First-principles data

| compound | space group | system | method | remark | isotropic hyperfine coupling constant of ¹⁷⁷Hf [MHz] | axial part (A∥ − A_iso)/2 of the ¹⁷⁷Hf hyperfine tensor [MHz] |
|---|---|---|---|---|---|---|
| monoclinic HfO2 | P21/c | W on Hf's site next to Y on Hf's site, charge -1, spin 1, about C1 symmetry, nucleus: Hf with 7 O at 2.00 to 2.29 Å, 3.4 Å from the atom with the most spin | PBEsol on HSE06 geometries | hardly checked against measurements for such a metal; the isotropic part lacks core polarization | 4.38 | 0.50 |
| ordered Hf0.5Zr0.5O2 | Pc | defect pair of the hydrogen interstitial and a silicon substitutional on hafnium (H_i–Si_Hf), polar orthorhombic phase, Hf and Zr in alternate (001) planes, charge 0, spin 1/2, about C1 symmetry, nucleus: Hf with 7 O at 2.09 to 2.28 Å, 3.17 Å from the atom with the most spin | HSE06 | this charge is never the stable one; the isotropic part lacks core polarization | 4.94 | 0.52 |